DFT results

rVV10 gives Sn2PtSe6 [P-31m, No. 162] a heat of formation of -0.35 eV/atom. DFT (r2SCAN) predicts that double perovskite LiLa2NbO6 has a heat of formation of -3.32 eV/atom. RPA@r2SCAN gives Ba2OsH6 [Fm-3m, No. 225] a heat of formation of -0.57 eV/atom. DFT (r2SCAN) predicts that BiSb3O2Se4 [Cm] has a heat of formation of -0.56 eV/atom. r2SCAN+rVV10 predicts that Ti2GaB6 [R-3m] has a heat of formation of -0.53 eV/atom. PET-OMat-S (machine-learned potential) gives AgMnInSe3 [P1] a heat of formation of -0.42 eV/atom. hybrid DFT (HSE06) gives SnGe4C [I-4m2, No. 119] a heat of formation of 0.55 eV/atom. optB88-vdW gives Al6GaP3As4 [R3m, No. 160] (remark: doubtful: it includes the strain energy of another functional's geometry) a heat of formation of -0.62 eV/atom. hybrid DFT (HSE06) gives NaRhBr6 [R-3, No. 148] a heat of formation of -0.55 eV/atom. DFT (r2SCAN) gives LuAuO2 [P63/mmc, No. 194] a heat of formation of -2.43 eV/atom. DFT (LDA) gives Mo4Rh3Pt [Fmm2, No. 42] (remark: doubtful: it includes the strain energy of another functional's geometry) a heat of formation of -0.27 eV/atom. DFT-PBEsol gives Mo2MnVPt4 [Cmmm, No. 65] a heat of formation of -0.36 eV/atom. WC predicts that SrPbAlTaO6 [F-43m, No. 216] has a heat of formation of -2.71 eV/atom. DFT (LDA) predicts that K2PbI4 [C2/m, No. 12] (remark: doubtful: it includes the strain energy of another functional's geometry) has a heat of formation of -1.37 eV/atom. hybrid DFT (HSE06) gives KCdSbCl6 [P312, No. 149] a heat of formation of -1.29 eV/atom. DFT-PBEsol gives Ni2AuSi [P4/mmm, No. 123] a heat of formation of -0.21 eV/atom.